Formula & Space group & Theory & Remark & Formation enthalpy [eV per atom] \\
\hline
SnPt2S2Se4 & C2/m & r2SCAN+D3(BJ) & - & -0.51 \\
BaCaAs2 & P-62m & SCAN+rVV10 & doubtful: it includes the strain energy of another functional's geometry & -1.22 \\
iridium gallium germanide IrGaGe2 & Cmcm, orthorhombic & PBEsol & - & -0.26 \\
Hf3Zr3S2Se10 & Cm, monoclinic & vdW-DF-cx & doubtful: it includes the strain energy of another functional's geometry & -1.48 \\